cubic intermetallic TiMoMn₄ in F4̄3m, (001) biaxial strain, ε = -1.6% by r²SCAN -> ΔE vs. the undeformed cell 4.465 meV per atom, mean in-plane stress (negative in compression) -3.608 GPa
monoclinic InGaS₂Se in Cm by r²SCAN -> calculated E_g (direct) 0.900 eV
POCl3 in Pmn21, at 1.5 GPa by HSE06+D3 -> cell parameter a 9.191 angstrom, unit cell dimension b 5.685 angstrom, c 4.798 angstrom, D_calc 2.031 g/cm³, avg. NN distance r_NN 1.764 angstrom, min. P–1NN distance 1.452 angstrom
monoclinic Cu₄Al₂InBS₈ in C2, (001) biaxial strain, ε = +1% by r²SCAN -> longest Cu–neighbour distance in the first coordination sphere 2.404 angstrom, lattice strain Δd/d_0 of the (001) planes -0.790 %
orthorhombic InAl₃P₂As₂ in Cmm2, in the unit cell of GaAl₃P₂As₂ by DD-RSH-CAM -> calculated band gap 1.95 eV
tetragonal intermetallic V₂NbIr₃ in P4/mmm by HSE06 -> formation energy -0.61 eV per atom
tetragonal In₃AlAs₂Sb₂ in P4̄m2, in the unit cell of In₃AlP₂Sb₂ by PBEsol -> calculated E_g (direct) 0.183 eV
tetragonal PtPdSi₂ (platinum palladium silicide) in P4/mmm by LDA -> calculated band gap 0.00 eV
orthorhombic NbTiSe₄ (niobium titanium selenide) in Cmmm by HSE06 -> N(E) within ~0.2 eV of E_F 0.392 states/eV per atom
SrNbPO2 in P4/mmm by HSE06 -> N(E) within ~0.2 eV of E_F 0.025 states/eV per atom
hexagonal CsScS₂ (cesium scandium sulfide) in P6₃/mmc by PBEsol -> calculated E_g (direct) 2.464 eV
monoclinic intermetallic V₂Au in C2/m, (100) biaxial strain, ε = +1% by HISS -> cell volume per atom 14.5 A^3/atom